{"formula": "amorphous SiO₂ with 4.1 OH/nm²", "case": "MoCl5 adsorbed on a full inhibitor layer of octylphosphonic acid (bound by OctPO3H2 + OH* → PC8H18O3* + H2O; 4.1 per nm²), less one molecule per cell,, 1.45 nm² surface unit cell", "xc": "r2SCAN+rVV10", "remark": "one patch of a glass that a learned potential made; the reference layer relaxed to a lower form; the slab has a lower form", "shortest distance from the molecule's Cl to an inhibitor's H [Å]": 2.70, "height of the precursor's Mo above the undisturbed layer's top heavy atom [Å]": -0.7, "net Bader charge of the adsorbed molecule [e]": -0.01}
{"formula": "amorphous Al2O3 with 7.2 OH per nm²", "case": "MoCl5 adsorbed on a full inhibitor layer of FC6H4NH2 (bound by FC6H4NH2 + OH* → C6H5NF* + H2O; 3.6 per nm²), 1.11 nm² cell", "xc": "r2SCAN+rVV10", "remark": "one patch of a glass that a learned potential made; the adsorbed precursor is ionized, so this holds only at about one per cell; the slab has a lower form", "shortest distance from the molecule's Cl to an inhibitor's H [Å]": 2.48, "shortest distance from the molecule's Cl to the surface's H [Å]": 2.31, "height of the precursor's Mo above the undisturbed layer's top heavy atom [Å]": -2.9, "net Bader charge of the adsorbed molecule [e]": -0.83}
{"formula": "clean (100) surface of copper", "case": "MoCl5 adsorbed on a full inhibitor layer of butanethiol (bound by BuSH → C4H9S* + ½ H2; 5.9 per nm²), less one molecule per cell,, 1.01 nm² surface unit cell", "xc": "r2SCAN+rVV10", "remark": "it binds more strongly between the inhibitors; the adsorbed precursor is ionized, so this holds only at about one per cell; the reference layer relaxed to a lower form", "shortest distance from the molecule's Cl to an inhibitor's H [Å]": 2.67, "height of the precursor's Mo above the undisturbed layer's top heavy atom [Å]": 0.9, "net Bader charge of the adsorbed molecule [e]": -0.70}
{"formula": "amorphous HfO₂ with 6.7 OH/nm²", "case": "HfCl4 adsorbed on a full inhibitor layer of butanoic acid (bound by nPrCOOH + OH* → C4H7O2* + H2O; 5.0 per nm²), 1.19 nm² surface unit cell", "xc": "r2SCAN+rVV10", "remark": "one patch of a glass that a learned potential made", "shortest distance from the molecule's Cl to an inhibitor's H [Å]": 2.82, "height of the precursor's Hf above the undisturbed layer's top heavy atom [Å]": 1.0}
{"formula": "bare TiN(100) surface", "case": "MoCl5 adsorbed on a full inhibitor layer of benzoic acid (bound by PhCOOH → C7H5O2* + ½ H2; 5.6 per nm²), less one molecule per cell,, 1.78 nm² surface unit cell", "xc": "r2SCAN+rVV10", "remark": "the adsorbed precursor is ionized, so this holds only at about one per cell", "shortest distance from the molecule's Cl to an inhibitor's H [Å]": 2.70, "height of the precursor's Mo above the undisturbed layer's top heavy atom [Å]": 3.2, "net Bader charge of the adsorbed molecule [e]": -0.83}
{"formula": "clean (110) surface of tungsten", "case": "HfCl4 adsorbed on a full inhibitor layer of aniline (bound by aniline → C6H6N* + ½ H2; 2.7 per nm²), 1.48 nm² surface unit cell", "xc": "r2SCAN+rVV10", "shortest distance from the molecule's Cl to an inhibitor's H [Å]": 2.33, "shortest distance from the molecule's Hf to an inhibitor's C [Å]": 2.59, "height of the precursor's Hf above the undisturbed layer's top heavy atom [Å]": 0.2, "net Bader charge of the adsorbed molecule [e]": -0.13}
{"formula": "bare CoSi₂(111) slab with a Si-Co-Si top trilayer", "case": "MoCl5 adsorbed on a full inhibitor layer of aniline (bound by aniline → C6H6N* + H*; 3.6 per nm²), 1.10 nm² surface unit cell", "xc": "r2SCAN+rVV10", "remark": "the adsorbed precursor is ionized, so this holds only at about one per cell", "shortest distance from the molecule's Cl to an inhibitor's H [Å]": 2.79, "height of the precursor's Mo above the undisturbed layer's top heavy atom [Å]": 1.7, "net Bader charge of the adsorbed molecule [e]": -0.56}